| crystal | symmetry | case | functional | remark | result |
|---|---|---|---|---|---|
| the reaction Hf(HF)NF* → HfNF* + HF* on Hf/N-terminated HfN(100) | - | - | r²SCAN+rVV10//rev-vdW-DF2 | the same calculation in rev-vdW-DF2 missed its lab check; freeing the products takes more than this barrier; a reactant or product has no intact minimum | energy barrier for the surface reaction from the adsorbed initial state 0.43 eV |
| an As vacancy near the interface of Al2O3 on In-terminated InAs(001) | - | 2.0 Å into the InAs from interface 1, the upper cation-terminated (001) face of InAs against Al2O3, at a site bonded to 4 In | TASK | one site in one model; one charge is only metastable; includes a wider rearrangement of the stack; the defect moves or rebonds away from this site; a charge may be bound only by the small cell; the same calculation in HSE06 missed its lab check | energy of the 0/-1 transition level relative to the valence-band edge of InAs 0.77 eV |
| OH⁻ attack on a Sn(OH)F2-OSn(OH)3 cluster representing SnO2 with Sn–O bond rupture in aqueous medium | - | 3 more waters included explicitly, 1 mol dm⁻³ etchant, proceeds by hydrolysis | PBE0-D3(BJ)/SMD//B3LYP-D4 | this method missed its lab check; the change with temperature is unreliable; the metal has fewer neighbors than in many solids, so may react far more easily than its film; the metal may hold too few waters; ωB97M-V's barriers on metals are below measured ones; forms with a further bridge, which can be much lower, were left out | log10 of the pseudo-first-order Eyring rate constant per bond in s⁻¹ at 80 °C and 1 mol/L etchant 5.2 |
| hexagonal La2O3 | P-3m1 | Zn on La's site, charge 0, spin 1/2, about Cs symmetry, nucleus: O with 5 La at 2.70 to 2.80 Å and 3 O at 2.97 to 3.11 Å, with the most spin | r²SCAN on HSE06 geometries | a lower, rearranged state exists; in a test radical the isotropic part was over 25% off the all-electron value | isotropic hyperfine parameter a for ¹⁷O -86.0 MHz; ¹⁷O dipolar hyperfine coupling T (A∥ = a_iso + 2T) -114 MHz |